Simulation summary

Task: estimate the r²SCAN+SOC result for Mg3La4 (Cmmm).
Answer: average DOS within approximately ±0.4 eV of the Fermi level 1.332 states/eV per atom

Q: What does PBEsol give for a neutral vacant Ga site (VGa) (site 1 of 3) in Al<sub>5</sub>Ga<sub>3</sub>N<sub>7</sub>As (Cm) (32-site supercell)?
A: The average DOS within approximately ±0.4 eV of the Fermi level is 0.060 states/eV per atom.

Task: estimate the LDA result for intermetallic Ir<sub>2</sub>Co<sub>3</sub> (I4/mmm).
Answer: average DOS within approximately ±0.4 eV of the Fermi level 1.298 states/eV per atom, spin polarization near the Fermi level -22.20 % and largest local magnetic moment (spin contribution) 1.598 Bohr magnetons

Task: estimate the HSE06 result for a neutral Ca-on-Cu antisite in CaMg2Cu2 (I4/mmm) (25-atom cell).
Answer: average DOS within approximately ±0.4 eV of the Fermi level 0.426 states/eV per atom

Q: What does PBEsol give for a neutral vacant Au site (VAu) in intermetallic AuAg<sub>2</sub>In (I4/mmm) (36-site supercell)?
A: The average DOS within approximately ±0.4 eV of the Fermi level is 0.296 states/eV per atom.

Q: What does r²SCAN+D3(BJ)+SOC give for iridium boride (IrB<sub>3</sub>) (P6<sub>3</sub>/mmc)?
A: The average DOS within approximately ±0.4 eV of the Fermi level is 0.364 states/eV per atom.

Task: estimate the r²SCAN+rVV10 result for a substitutional Ta impurity at the Nb site (TaNb) (site 2 of 5) in intermetallic Nb<sub>14</sub>MoIn (P4/mmm) (site fraction 1/28).
Answer: average DOS within approximately ±0.4 eV of the Fermi level 1.025 states/eV per atom

Task: estimate the HISS result for intermetallic Zr<sub>2</sub>MoRh (P4/mmm).
Answer: average DOS within approximately ±0.4 eV of the Fermi level 0.618 states/eV per atom

Task: estimate the r2SCAN result for the (001) surface of AuSb (Pnma) (11.2 Å film) (remark: doubtful).
Answer: average DOS within approximately ±0.4 eV of the Fermi level 0.482 states/eV per atom

Task: estimate the PBEsol result for lanthanum yttrium tin nitride (La<sub>2</sub>Y<sub>4</sub>Sn<sub>3</sub>N<sub>2</sub>) (I-4m2).
Answer: average DOS within approximately ±0.4 eV of the Fermi level 0.255 states/eV per atom and ΔE<sub>mix</sub> vs. I4/mmm La<sub>6</sub>Sn<sub>3</sub>N<sub>2</sub> and I4/mmm Y<sub>6</sub>Sn<sub>3</sub>N<sub>2</sub> 47.23 meV atom⁻¹

Q: What does PBEsol give for a neutral Ru-on-Al antisite defect (RuAl) (site 1 of 3) in intermetallic Ru<sub>4</sub>FeAl<sub>5</sub> (P4/mmm) (40-site supercell)?
A: The average DOS within approximately ±0.4 eV of the Fermi level is 0.817 states/eV per atom, the spin polarization near the Fermi level is -17.54 %, the net magnetic moment of the simulation cell (spin only) is 5.097 Bohr magnetons and the largest local magnetic moment (spin contribution) is 0.975 Bohr magnetons.

Q: What does HSE06 give for Ag substituting for Ti in TiAl2 (I41/amd) (1 in 8)?
A: The average DOS within approximately ±0.4 eV of the Fermi level is 0.321 states/eV per atom.